Task: estimate the rVV10 result for 2H-TaSe2 [P63/mmc] (remark: doubtful: a reported test of magnetic order or of stability may not show what is said of it).
Answer: density of states within about 0.4 eV of the Fermi level 0.675 states/eV per atom

Task: estimate the DFT-r2SCAN result for Ti substituting for V in V4AlSe8 [F-43m] (1 in 8).
Answer: density of states within about 0.4 eV of the Fermi level 0.321 states/eV per atom, spin polarisation near the Fermi level 45.70 %, net spin moment of the cell 11.13 μB and largest spin moment on one atom 1.836 μB

Task: estimate the DFT-HSE06 result for Bi substituting for Sn in IrSn2 [Fm-3m] (1 in 16).
Answer: density of states within about 0.4 eV of the Fermi level 0.354 states/eV per atom

Q: What does DFT-r2SCAN give for an Al dopant on a Pt site (11-fold site) in β-diplatinum silicide (16.7% Al-doped)?
A: The density of states within about 0.4 eV of the Fermi level is 0.216 states/eV per atom.

Q: What does DFT-r2SCAN give for a neutral Ge interstitial in Ge5Si2C9 [Pm] (32-atom cell)?
A: The density of states within about 0.4 eV of the Fermi level is 0.117 states/eV per atom.

Q: What does DFT-r2SCAN give for a neutral N interstitial in Ta4AlS8 [I-4m2] (26-atom cell)?
A: The density of states within about 0.4 eV of the Fermi level is 0.274 states/eV per atom.

Q: What does DFT-r2SCAN give for Ti3Sb [Pm-3n]?
A: The density of states within about 0.4 eV of the Fermi level is 1.405 states/eV per atom.

Q: What does r2SCAN+D3(BJ)-ATM give for an O dopant on a N site (site 2 of 4) in NbW4CN4 [P3m1] (1 in every 16 substituted)?
A: The density of states within about 0.4 eV of the Fermi level is 0.298 states/eV per atom.

Task: estimate the DFT-PBEsol result for a neutral vacancy on the Si sublattice (next to 3 Au) in Y2AuCuSi2 [P-6m2] (24-site supercell).
Answer: density of states within about 0.4 eV of the Fermi level 0.504 states/eV per atom

Q: What does DFT-PBEsol give for Cu substituting for Ir in CaIr2Al9 [P6/mmm] (25% Cu)?
A: The density of states within about 0.4 eV of the Fermi level is 0.269 states/eV per atom.

Q: What does DFT-PBEsol give for Sc4Rh8Zn2InGe [C2/m]?
A: The density of states within about 0.4 eV of the Fermi level is 0.267 states/eV per atom, the shear modulus (Hill average) is 78.33 GPa, the Young's modulus (Hill average) is 204.8 GPa, the highest zone-centre vibration of the computed cell is 275.5 cm⁻¹, the energy of mixing from Sc2Rh4ZnIn and Sc2Rh4ZnGe in the R-3m structure is -3.139 meV/atom and the Poisson's ratio (Hill average) is 0.307.

Q: What does DFT-r2SCAN give for Ge substituting for Ga in Sr2RuGa6 [P-3] (1 in 18)?
A: The density of states within about 0.4 eV of the Fermi level is 0.397 states/eV per atom.